Simulation summary

| Formula | Symmetry | System | Method | Remark | Result |
|---|---|---|---|---|---|
| interstitial Al at the Σ5 (310)[001] symmetric tilt grain boundary in rock-salt TiN | - | one solute atom per 0.57 nm² | DFT (PBEsol) | not checked against measurements | segregation energy from an interstitial site in bulk TiN (negative if bound) (most stable site) -6.70 eV |
| cubic ZnS | - | magnesium interstitial | r2SCAN meta-GGA | - | Bader charge of the Mg atom (defect charge +2) 1.68 e |
| 2H-MoSe₂ (P63/mmc) with a substitutional C_Se density of 6.7×10²⁰ cm⁻³ (2.08% of the Se sublattice) | - | layered bulk, neutral dopants in a periodic supercell, undoped r2SCAN+rVV10 lattice parameters, without SOC | TASK on r2SCAN+rVV10 geometries | not checked against measurements | band velocity relative to the undoped band's (corrected for the array's band folding, valence band, at the level that one hole per dopant would reach) 0.73; spectral weight kept by the unfolded band (valence band, at the level that one hole per dopant would reach) 86 %; share of the band on C (valence band, at the level that one hole per dopant would reach) 0.9 %; share of the band on the replaced atom before doping (valence band, at the level that one hole per dopant would reach) 0.5 % |
| reactant complex (RC) of the protolysis In(CH₃)₂(NH₂)(g) + NH₃(g) → In(CH₃)(NH₂)₂(g) + CH₄(g) | - | calculated as a singlet | r2SCAN-D4//ωB97X-D3(BJ) | not checked against measurements | enthalpy at 298 K relative to the separated reactants -62.6 kJ/mol |
| the reaction SiH3Cl* → SiH3* + Cl* on Si-terminated TaSi2(10-12) precovered with 3.9 N(CH3)2 per nm² | - | 1.53 nm² cell | harmonic transition-state theory on RPBE//rev-vdW-DF2 | the surface itself rearranges; the layer rearranges into a higher form than its reference, and a lower one may exist | log10 of the backward rate constant in s⁻¹ (300 °C, per site at unit coverages) -2.6 |
| α-cristobalite SiO₂(101) surface with 4.9 single silanol groups per nm² | - | gain peak (mostly the Si-O stretch of O bonded to Hf and Si) in the infrared difference spectrum (after less before, reacting groups only, field normal to the surface, 20 cm-1 line width) of the step Hf-O-H* + Hf(NMe2)4 → Hf-O-Hf(NMe2)3* + HNMe2 (earlier: HfCl4 binds at O-H and loses Cl as HCl, then H2O replaces the grafted group's Cl with OH, releasing HCl (three times)), in-plane cell area of 1.6 nm² | r2SCAN+rVV10 | not checked against measurements; the product may have lower forms | infrared intensity gained (per cell, as that of one line of the same height) 24 km/mol |
| reaction of Si(OH)F₂–OSiH₃ (model compound for SiO₂) with H₃PO₄ and the H₃O⁺ ion that cleaves the Si–O linkage in water | - | 1 M pre-complexed etchant, +3 explicit H2O, associative route | PBE0-D3(BJ)/SMD//B3LYP-D4 | this method missed its lab check | Gibbs energy barrier at 25 °C (largest rise from the reactants or any minimum reached first) 63.5 kJ/mol; log10 of the Eyring rate per bond in s⁻¹ (25 °C, 1 mol/L of preassociated etchant) 1.7 |
| GaN | - | beryllium substitutional on gallium paired with a phosphorus substitutional on nitrogen, charge 0, spin 1/2, about Cs symmetry, nucleus: Ga with 3 N at 1.92 to 1.94 Å and 1 P at 2.24 Å, 2.24 Å from the atom with the most spin, mean of 2 alike | HSE06 hybrid DFT | - | net spin on the atom (in its Voronoi cell) 0.013 electrons; net s spin on the atom (in its PAW sphere) -0.002 electrons; net p spin on the atom (in its PAW sphere) 0.003 electrons; net d spin on the atom (in its PAW sphere) 0.006 electrons |
| cleavage of the Zr–O bond by H₃PO₄ in water for the Zr(OH)F₂-OZr(OH)₃ cluster model of ZrO₂ | - | microsolvated by 3 additional H2O, etchant at 1 M, associative route (new group binds the metal first), not the lowest identified | ωB97M-V/C-PCM//B3LYP-D4 | this method missed its lab check; the metal has fewer neighbors than in many solids, so may react far more easily than its film; the metal may hold too few waters; ωB97M-V's barriers on metals are below measured ones; forms with a further bridge, which can be much lower, were left out | Gibbs energy barrier at 25 °C (largest rise from the reactants or any minimum reached first) 93.8 kJ/mol |
| non-crystalline Al₂O₃ carrying 7.2 OH per nm² of surface | - | C atom (in a molecule with no bond to the surface; bonded to 2 H, C and Ru; one of 2 alike) of intact adsorbed tricarbonyl(2,3-dimethylbutadiene)ruthenium, adsorbate coverage of 0.90 per nm² | r2SCAN ΔSCF on r2SCAN+rVV10 geometries | not checked against measurements; one small patch, and a learned potential made the glass; the surface is metastable, as it has a lower form | core-level C 1s binding-energy shift (relative to C bonded to 2 H, C and Ru in gaseous Ru(dmbd)(CO)3) -0.46 eV; initial-state part of the C 1s shift (relative to C bonded to 2 H, C and Ru in gaseous Ru(dmbd)(CO)3) 0.31 eV; final-state (screening) part of the C 1s shift (relative to C bonded to 2 H, C and Ru in gaseous Ru(dmbd)(CO)3) -0.77 eV |
| initially unpassivated InP(110) with iodine adsorbed to an areal density of 5.4 atoms/nm² | - | removal of one surface atom as InI3(g), surface area of 1.47 nm² per cell | rev-vdW-DF2//r2SCAN+rVV10 | not checked against measurements; a rebuilt layer, which a real surface needn't reach; an upper bound | removal energy (at the easiest site found, with any ligands taken from the surface) 3.13 eV |
| OH-terminated m-HfO₂(-111) (terminal OH: 2.3 nm⁻², bridging OH: 2.3 nm⁻²) | - | C atom (in C4H12N2Sb; bonded to 3 H and N; 1.1 Å above the adsorbate-free surface's top heavy atom; one of 3 alike) of the adsorbed product of the step O-H* + Sb(NMe2)3 → O-Sb(NMe2)2* + HNMe2, adsorbate coverage of 0.76 per nm² | HSE06 ΔSCF on r2SCAN+rVV10 geometries | not checked against measurements; the product may have lower forms; less sure, as electrons probably drifted into a level that the hole pulls down | core-level C 1s binding-energy shift (relative to C bonded to 3 H and N in gaseous Sb(NMe2)3) -0.09 eV |
| hydroxylated wurtzite ZnO(0001), with 5.6 bridging OH per nm² | - | surface Zn atom (bonded to 4 O; 1.2 Å below the adsorbate-free surface's top heavy atom; one of 5 alike) beside reacted SiHMe3 (split into C3H9Si (on O) and H (on Zn)), coverage 0.92 per nm² | HSE06 ΔSCF on r2SCAN+rVV10 geometries | its lab check passed, but had no case like this; the slab has an unscreened polarization field; the slab's own field lowers the top's lines by roughly 0.2 eV against the substrate's; other products may be lower | core-level Zn 2p3/2 binding-energy shift (relative to the substrate's own line) 0.59 eV |
| monoclinic (P21/c) ZrO2 with Ge on 3.12% of the cation sites and Sn on 3.12% of the cation sites | - | stress-free, one quasi-random Zr30GeSnO64 cell | DFT (PBEsol) | not checked against measurements | calculated band gap (counting any defect levels) 3.35 eV |
| zinc blende SiC | - | nitrogen interstitial, charge state +1, 2 unpaired electrons, free-carrier scattering neglected, defect concentration 1 × 10²⁰ cm⁻³, T = 300 K, RTA | PBEsol (partly with r2SCAN force constants) + T-matrix and Boltzmann transport | the same calculation in r2SCAN missed its lab check on dopants that give free carriers; the defect's scattering is probably a little low; leaves out scattering by the defect's spin or reorientation; may not be converged in the phonon mesh; from a small supercell, whose images affect the defect strongly | phonon frequency (below which 50% of the heat is carried) 2.9 THz; phonon mean free path (below which 50% of the heat is carried) 860 nm |
| amorphous HfO₂ on single-layer WS₂ | - | O atom (bonded to 3 Hf at 2.02 to 2.13 Å; 1.8 Å from the defect's centre; 3.3 Å into the amorphous HfO2 from the interface) at an O vacancy (charge +2; 4.2 Å into the amorphous HfO2 from the interface) in a stack | PBEsol ΔSCF on HSE06+D3(BJ) geometries | atoms' shifts narrowly missed their lab check; one small model of the interface | core-level O 1s binding-energy shift (relative to the same atom without the defect) 1.03 eV; initial-state part of the O 1s shift (relative to the same atom without the defect) 1.03 eV; final-state (screening) part of the O 1s shift (relative to the same atom without the defect) 0.00 eV |
| Si dangling bond (backed by two Si and one O) with added F near the interface of Al-doped HfO2/SiO2 on Si(001) | - | 0.6 Å below the upper SiO₂/Si(001) interface (interface 1), in the Si | r2SCAN meta-GGA | one site in one model; shallow levels aren't counted; a lower structure may be missing | stable charge across the gap of Si 0.00 e |
| a-Hf₂Si₂O₅N₂ | - | reaction Si-O + H2 → Si-H + H-O of one molecule with one Si-O bond, at one 1.64 Å bond picked for a low transition state, with the attacked Si bonded to 3 O and 1 N, and the leaving O to 1 Si and 2 Hf at angles of 90° and 138° to the bond, in the product | r2SCAN+rVV10 | a learned potential made the glass; other bonds change too; the attacked bond doesn't fully break | Bader charge of the attacked Si 3.11 e; Bader charge of the leaving O -1.45 e; Bader charge of the molecule's attacking H -0.70 e; Bader charge of the transferred H 0.66 e |
| gaseous NbF2Cl2 | - | name: dichlorodifluoroniobium | binary-encounter-Bethe (BEB) theory on G0W0 levels//ωB97X-D3(BJ) | not checked against measurements | total electron-impact ionization cross section at 10 eV 0.106 Å²; total electron-impact ionization cross section at 12 eV 0.247 Å²; total electron-impact ionization cross section at 15 eV 1.42 Å²; total electron-impact ionization cross section at 20 eV 4.31 Å²; total electron-impact ionization cross section at 30 eV 8.48 Å²; total electron-impact ionization cross section at 50 eV 12.0 Å² |
| clean hexagonal La₂O₃(0001) | - | F atom (bonded to 2 La of the surface) of reacted SF6 (split into F4S (on La) and 2 × F (on La)), adsorbate coverage of 0.83 per nm² | PBEsol ΔSCF on r2SCAN+rVV10 geometries | its lab check passed, but had no case like this; other products may be lower; a little less sure, as it converged slowly | core-level F 1s binding energy (from the vacuum level of the adsorbate-free surface, calibrated to one measured line) 688.67 eV |
| reaction Ni(dmap)2* → Ni(CH3N(CH3)CHCH(CH3)O)(dmap)* + H* on Ni/Si-terminated NiSi(111) precovered with 1.3 dmap per nm² | - | 1.54 nm² cell, dmap: 1-dimethylamino-2-propoxide | r2SCAN+rVV10//rev-vdW-DF2 | the same calculation in rev-vdW-DF2 missed its lab check on clean surfaces' barriers; the clean surface was searched harder than the layer; further bonds break past the saddle | energy of the transition state less that on the clean surface, both relative to the gas 0.14 eV |
| a single Co adatom at an A step (with a square microfacet) of Pd(111) | - | - | r2SCAN+rVV10 | this method missed its lab check on metal adatoms; the adatom is metastable, as it's lower once it enters or rearranges the surface; the slab's magnetism may be an artefact | adsorption energy at the step's foot, from the free atom (negative if bound) -4.638 eV |
| polar orthorhombic ZrO₂ (space group 29) with cation-site Tb at 18.8% and compensating O vacancies on 4.69% of the O sublattice | - | stress-free, one Zr₂₆Tb₆O₆₁ SQS, monodomain, 1 = long axis, 3 = polarization direction with fluorite as the nonpolar reference | r2SCAN meta-GGA | not checked against measurements; the polar phase is strongly distorted; a more distorted form of the stress-free polar phase is lower | piezoelectric constant d33 -0.4 pm/V; piezoelectric constant d31 1.5 pm/V; piezoelectric constant d32 -1.6 pm/V; piezoelectric constant d15 3.4 pm/V; piezoelectric constant d24 12.7 pm/V; piezoelectric constant d33,f of a clamped film (along c) -0.56 pm/V |
| monoclinic Ga₂O₃ | - | nitrogen substitutional on oxygen paired with a gallium self-interstitial, charge +1, spin 1/2, on the O site with 3 Ga at a mean 1.87 Å, about Cs symmetry, nucleus: O with 3 Ga at 1.83 to 1.85 Å, 1.85 Å from the atom with the most spin | HSE06 hybrid DFT | this charge is never the stable one | net p spin on the atom (in its PAW sphere) 0.041 electrons |
| the gas-phase dissociation PtMe2(PMe3) → PtMe2 + PMe3 | - | - | r2SCAN-D4//ωB97X-D3(BJ) | not checked against measurements | bond dissociation energy at 0 K 1.81 eV |
| ZnSe | - | selenium self-interstitial, spin-polarized, total moment 1 μB at charge state +1 and 0 μB at charge state 0 | r2SCAN meta-GGA | such barriers missed their lab check, and real ones can be far lower | classical capture barrier from the configuration-coordinate curves (electron capture at charge +1) 1.80 eV |
| Hf₀.₅Zr₀.₅O₂ in the polar orthorhombic Pca2_1 structure doped with Si at 3.12% of cation sites and containing uncompensated O vacancies at 3.12% of O sites | - | 0 GPa, one Zr₁₆Hf₁₅SiO₆₂ quasirandom supercell, spatially uniform +P to −P switching, cross-plane oxygen motion through Pbcm | DFT-LDA | the same calculation in r2SCAN+rVV10 missed its lab check; real films switch at far lower fields | intrinsic coercive field from the path's steepest slope (forward) 17.6 MV/cm; intrinsic coercive field from the path's steepest slope (backward) 12.9 MV/cm |
| ZrN | #225 | boron interstitial, most stable, B replaces an N atom and kicks it out, 1 N around B, host N displaced off lattice sites | r2SCAN meta-GGA | - | shortest B-N distance 1.47 Å; distance of B from the nearest ideal N site (a vacated one) 0.07 Å |
| amorphous indium gallium oxide with an atomic In:Ga ratio of 1:2 | - | O atom (bonded to 1 In and 2 Ga at 1.82 to 2.17 Å), pristine, quenched model 3 | r2SCAN with semicore states | such values missed their lab check; a learned potential made the glass | quadrupole coupling C_Q of ¹⁷O 4.35 MHz |
| (2×1)-reconstructed Si(100) surface with one Si–OH and one Si–H per dimer, all Si–OH on the same side of the row | - | Al atom (bonded to 3 N, and to O of the surface) of intact adsorbed Al(NMe2)3, adsorbate coverage of 0.85 per nm² | r2SCAN+rVV10 | the surface is metastable, as it has a lower form; at best metastable, as a reacted form is lower | shortest bond length Al-N 1.80 Å; longest bond length Al-N 1.86 Å; bond length Al-O (to the surface) 1.93 Å; height above the adsorbate-free surface's top heavy atom 1.8 Å |
| SiH₃N(CH₃)₂ on the Si-terminated (111) facet of TiSi₂ (C54 structure) after preadsorption of 8.8 CH₃ per nm² | - | in-plane cell area 1.36 nm² | rev-vdW-DF2 | this method missed its lab check on clean surfaces; the surface itself rearranges; an adsorbed state may be short-lived; it may split as it lands; may include a further rebuilding of the surface | adsorption energy (negative if bound) -0.35 eV |
| bixbyite In2O3 | Ia-3 | Pd on In's site, on the In site with 6 O neighbours at a mean 2.18 Å, net spin 0 μB at charge +1 and 1 μB at charge 0 | r2SCAN meta-GGA | one charge would lose its carrier to a band; such energies were too low in their lab check | vertical photoionization energy (electron release from charge 0) 0.94 eV |